crystal; space group; method; result
MgCoIrAl; F-43m; DFT-r2SCAN; bulk modulus B 149 GPa
CsZnAs; P-6m2; r2SCAN+rVV10 shifted to the HSE06 gap; "theoretical onset–gap separation (E_onset − E_gap) 0.10 eV; threshold energy for direct absorption of 10 per micrometer 2.32 eV; coefficient of direct absorption for 589 nm light 8.8 per μm; ideal solar conversion efficiency of a 0.5 micron thick PV cell without phonon-assisted absorption 29.4 %"